Computed values

Task: estimate the r2SCAN+rVV10 result for the cubic BAs (110)/cubic SiC₂N₄ (110) interface.
Answer: ideal work of separation 0.76 J m-2, shortest nearest-neighbor distance across the interface 1.45 Å and interface dipole 0.34 eV

Task: estimate the r2SCAN meta-GGA result for interstitial F at the C54-TiSi₂(010)/Si(001) interface (areal density 0.67 × 10¹⁴ cm⁻²) (remark: another sort of site lies lower; the contact is strongly strained; an idealized interface; this method failed its lab check).
Answer: ΔE_seg (bulk Si → interface) -1.55 eV and dopant segregation energy, C54 TiSi₂ bulk to interface -2.11 eV